According to rev-vdW-DF2, the band of the antisymmetric C-H stretch of CH3 bonded to Si (6 modes per cell) at the reacting site before the step O-SiMe3* + Al2Me6 → O-Al2Me5* + SiMe4 (earlier: SiMe3(NMe2) binds at O-H and loses NMe2 as HNMe2) on α-cristobalite SiO2(101) with 4.9 single silanols per nm² (1.6 nm² cell) has an average interatomic distance in the bonds that stretch of 1.103 Å.

According to PBEsol, the band of the symmetric C-H stretch of CH2 bonded to C and Ru (mixed with the antisymmetric C-H stretch of CH3 bonded to C; 2 modes per cell) at the reacting site after the step Ru(dmbd)(CO)3 → Ru(dmbd)(CO)2* + CO* (dmbd = 2,3-dimethylbutadiene) on bare Mo(110) (1.1 nm² cell) (remark: the product may have lower forms) has an average interatomic distance in the bonds that stretch of 1.096 Å.